Computed values

Crystal & Case & Method & Remark & Result \\
\hline
free-standing (111) slab of polar orthorhombic (Pca21) Hf₀.₅Zr₀.₅O₂ with 5 cation layers & polarization along c, alternating Hf and Zr planes, 1 O per 45 Å² cell on each surface replaced by 2 F each & r2SCAN+rVV10 & not checked against measurements & avg. bond length (cation layer no. 1 from the +P surface) 2.104 angstrom; avg. bond length (cation layer no. 2 from the +P surface) 2.132 angstrom; avg. bond length (cation layer no. 3 from the +P surface) 2.128 angstrom; avg. bond length (cation layer no. 4 from the +P surface) 2.128 angstrom; avg. bond length (cation layer no. 5 from the +P surface) 2.103 angstrom \\
free-standing (010) slab of polar orthorhombic (Pca21) ZrO₂ with 6 cation layers & polar axis: c, adsorbed H₂O: 1 per face, cell area: 27 Å² & r2SCAN+rVV10 & not checked against measurements & average bond length d_avg in cation layer 1 from the surface (mean of both sides of the slab) 2.115 angstrom; average bond length d_avg in cation layer 2 from the surface (mean of both sides of the slab) 2.149 angstrom; average bond length d_avg in cation layer 3 from the surface (mean of both sides of the slab) 2.152 angstrom \\